crystal; system; theory; remark; equivalent single-line IR intensity of the bleach (peak-height basis, per cell) [km/mol]
pristine Mo(110) slab; "loss peak (mostly the C-H stretch of CH3 bonded to C; the lower in wavenumber of 2 such) in the infrared difference spectrum (after less before, reacting groups only, field normal to the surface, 20 cm-1 line width) of the step Et* + H* → C2H6 (earlier: C2H6 dissociates at a bond to H), simulation cell of 1.1 nm²"; r2SCAN+rVV10; "not checked against measurements; the product may have lower forms"; 9.9
OH-terminated α-cristobalite SiO2(101) with 4.9 single Si-OH groups per nm²; loss peak (mostly the O-H stretch of weakly hydrogen-bonded OH bonded to Si) in the infrared difference spectrum (after less before, reacting groups only, field normal to the surface, 20 cm-1 line width) of the step Hf-O-H* + SiMe3(NMe2) → Hf-O-SiMe3* + HNMe2 (earlier: HfCl4 binds at O-H and loses Cl as HCl, then H2O replaces the grafted group's Cl with OH, releasing HCl (three times)), simulation cell of 1.6 nm²; r2SCAN+rVV10; "not checked against measurements; the product may have lower forms"; 24